{"formula": "the reaction HCOOH* → COOH* + H* on Ru(0001)", "xc": "RPBE//rev-vdW-DF2", "remark": "not checked against measurements", "ΔEr (each adsorbed species calculated separately) [eV]": -0.55}
{"formula": "the reaction CH3OH* + Br* → CH3O* + HBr* on Mo(111)", "xc": "RPBE//rev-vdW-DF2", "remark": "not checked against measurements", "ΔEr (each adsorbed species calculated separately) [eV]": 1.43}
{"formula": "amorphous MoO3 with 4.1 OH/nm² (model of the native oxide on Mo)", "case": "reaction [C6H6N]* + Hf(NMe2)4 → NMe2* + [C6H6N]Hf(NMe2)3 (Hf(NMe2)4 = tetrakis(dimethylamido)hafnium) at a full inhibitor layer of aniline (bound by aniline + OH* → C6H6N* + H2O; 2.7 per nm²), cell footprint 1.46 nm²", "xc": "optB88-vdW//r²SCAN+rVV10", "remark": "not checked against measurements; one patch of a glass that a learned potential made", "E(separated products) − E(separated reactants) [eV]": 0.40}
{"formula": "Ge(100)-2×1:H, with a single H on every dimer atom", "case": "reaction SiH3Me → SiH2Me* + H* (SiH3Me = methylsilane), cell footprint 1.28 nm²", "xc": "r²SCAN+rVV10", "remark": "not checked against measurements", "adsorbed-product state energy with respect to the isolated reactants [eV]": -0.20}
{"formula": "clean Cu(100)", "case": "reaction aniline → C6H6N* + H* (by C-H scission), cell footprint 1.01 nm²", "xc": "rev-vdW-DF2//r²SCAN+rVV10", "remark": "not checked against measurements", "adsorbed-product state energy with respect to the isolated reactants [eV]": -0.31}
{"formula": "amorphous Si3N4", "case": "reaction Si-N + HCl → Si-Cl + H-N of one molecule with one Si-N bond, at one 1.77 Å bond picked for a low transition state, with the attacked Si bonded to 4 N, and the leaving N to 3 Si at angles of 108° and 123° to the bond", "xc": "PBE0-D3(BJ) on r²SCAN+rVV10 geometries", "remark": "the same calculation in r2SCAN+rVV10 missed its lab check on reaction energies; a learned potential made the glass; the molecule splits at another bond first; the attacked bond doesn't fully break", "reaction energy ΔE referenced to the isolated molecule and the bare glass, negative if favorable [eV]": 1.04}
{"formula": "F atom transfer from adsorbed SiClF3 to the Si-terminated (112) surface of tetragonal MoSi2, leaving SiClF2*", "xc": "r²SCAN+rVV10//rev-vdW-DF2", "remark": "not checked against measurements", "ΔEr (each adsorbed species calculated separately) [eV]": -1.08}
{"formula": "bare a-InGaZnO4 slab", "case": "etch step *GaF2 + HF(g) → *GaF2-F + H (on 1 O) (HF splitting its H-F bond; once the site has reacted with 2 HF), simulation cell with a 1.16 nm² cross-section parallel to the surface", "xc": "r²SCAN+rVV10", "remark": "not checked against measurements; a surface atom is also pulled from its site; one patch of a glass that a learned potential made; other bonds change too; the product isn't quite the equation's", "reaction energy referenced to the separated reactants [eV]": -0.54}
{"formula": "the reaction CCHCHCHCCH2CH2CO* → CCHCHCHCCHCH2CO* + H* on Rh(111)", "xc": "rev-vdW-DF2", "remark": "not checked against measurements", "ΔEr (each adsorbed species calculated separately) [eV]": -0.09}
{"formula": "formation of MoN* and I* from MoNI* on the Mo/N-terminated β-Mo2N(001) slab", "xc": "RPBE//rev-vdW-DF2", "remark": "this method puts whole depositions too far uphill", "ΔEr (each adsorbed species calculated separately) [eV]": 0.45}
{"formula": "the reaction WH2Cp2* → WH2(Cp)* + (Cp)* on W(110)", "xc": "RPBE//rev-vdW-DF2", "remark": "this method puts whole depositions too far uphill", "ΔEr (each adsorbed species calculated separately) [eV]": -0.63}
{"formula": "SiBr3N(CH3)2(ads) → N(CH3)2(ads) + SiBr3(ads) on TaSi2(10-12) with Si termination", "xc": "rev-vdW-DF2", "remark": "not checked against measurements", "ΔEr (each adsorbed species calculated separately) [eV]": -1.10}
{"formula": "methylated a-SiO2 representing SiOCH, with surface densities of 2.8 nm⁻² for Si-CH3 and 1.4 nm⁻² for OH", "case": "reaction O-[C5H10F3Si]* + Ru(EtCp)2 → O-Ru(EtCp)* + [C5H10F3Si]EtCp (Ru(EtCp)2 = bis(ethylcyclopentadienyl)ruthenium) at a full inhibitor layer of (dimethylamino)dimethyl(3,3,3-trifluoropropyl)silane (bound by SiMe2(C2H4CF3)(NMe2) + H* → SiC5H10F3* + C2H7N; 0.7 per nm²), cell footprint 1.45 nm²", "xc": "r²SCAN+rVV10", "remark": "not checked against measurements; one patch of a glass that a learned potential made; the slab may have a lower form", "adsorbed-product state energy with respect to the isolated reactants [eV]": 2.43, "E(separated products) − E(separated reactants) [eV]": 3.70}
{"formula": "otherwise H-covered 4H-SiC(0001) with bilayer steps", "case": "reaction SiCl2(g) → SiCl2* (addition to dangling bonds; the Si atom bridges the two sites) at an atom of a step's edge and the lower terrace's nearest (bare C and bare Si), 2.62 nm² cell", "xc": "RPBE//r²SCAN+rVV10", "remark": "not checked against measurements", "energy of reaction, from isolated reactants to product [eV]": -2.81}
{"formula": "clean (2×2)-reconstructed GaAs(111)B surface", "case": "reaction Ga(CH3)3(g) → Ga(CH3)2* + CH3* (dissociative adsorption) at two atoms of one trimer (bare As and bare As), cell cross-section 1.66 nm² parallel to the surface", "xc": "rev-vdW-DF2//r²SCAN+rVV10", "remark": "not checked against measurements; other bonds change too", "energy of reaction, from isolated reactants to product [eV]": 0.18}
{"formula": "bare amorphous Al2O3 substrate", "case": "reaction HfCl4 → HfCl3* + Cl*, cell footprint 1.11 nm²", "xc": "rev-vdW-DF2//r²SCAN+rVV10", "remark": "not checked against measurements; one patch of a glass that a learned potential made", "adsorbed-product state energy with respect to the isolated reactants [eV]": -2.87}